DFT results

* surface-fluorinated (1̄11)-oriented monoclinic HfO₂ (fluorine areal density 18.3 nm⁻²), F atom (bonded to C; one of 6 alike) of intact adsorbed hexafluoroacetylacetone (enol), 0.76 nm⁻² coverage: HSE06 ΔSCF on r2SCAN+rVV10 geometries (remark: not checked against measurements; the surface is metastable, as it has a lower form; a bond of the surface opens) F 1s binding energy shift with respect to F bonded to C in Hhfac vapor, average of 6 like atoms -0.09 eV